DFT results

[LAK on r2SCAN geometries] low-density amorphous InGaZnO4 (4.75 g/cm³), O atom (bonded to 1 In and 2 Ga; 2.96 Å from the defect) at an O vacancy holding one H (charge -1; as H on metal; the missing O was bonded to 1 In, 2 Ga and 1 Zn; nearest metals Ga at 1.9 Å, Ga at 2.2 Å, In at 2.3 Å, Ga at 2.9 Å and Zn at 3.0 Å) (remark: such values missed their lab check; a learned potential made the glass; metals trap two of the electrons, and in HSE06 such forms are almost never as stable as charge +1): quadrupole coupling C_Q of ¹⁷O = 5.38 MHz